bare Ir(111) surface, N atom (in C4H12N2Si; bonded to 2 C and Si, and to Ir of the surface) of reacted SiH2(NMe2)2 (split into C4H12N2Si (on Ir) and 2 × H (on Ir)), coverage 0.98 per nm²; PBEsol ΔSCF on r2SCAN+rVV10 geometries (remark: its lab check passed, but had no case like this; other products may be lower); N 1s core-level binding energy (CLBE, Fermi-level reference, aligned to one measured peak): 399.08 eV